{"formula": "amorphous C78H22 at 2.063 g/cm³", "xc": "r2SCAN+rVV10", "remark": "a learned potential made the glass", "modulus of elasticity in tension [GPa]": 210, "average coordination number": 3.22, "bond length (mean) [Å]": 1.451, "formation energy per atom (E_form) [eV per atom]": 0.349, "hydrostatic pressure P [GPa]": 2.0}
{"formula": "glassy SiC0.457N1.4 (2.818 g/cm3)", "xc": "r2SCAN+rVV10", "remark": "a learned potential made the glass", "modulus of elasticity in tension [GPa]": 229, "average coordination number": 3.31, "bond length (mean) [Å]": 1.713, "formation energy per atom (E_form) [eV per atom]": -0.604, "hydrostatic pressure P [GPa]": -1.9}